Computed values

formula; system; theory; remark; mag. moment on the H (atomic spheres, 1.53 fs) [μ_B]; mag. moment on the H (atomic spheres, 3.38 fs) [μ_B]; mag. moment on the H (atomic spheres, 6.3 fs) [μ_B]; mag. moment on the H (atomic spheres, 11.68 fs) [μ_B]; mag. moment on the H (atomic spheres, 19.29 fs) [μ_B]
reconstructed OH-terminated amorphous Al2O3; recoil ejection of H from the surface, 1.11 nm² slab at 0 K, outermost H with 1 bond to substrate O, launched at 6.896 eV along the outward normal, single run; r²SCAN molecular dynamics; a learned potential made the glass; 0.00; 0.00; 0.27; 0.36; 0.38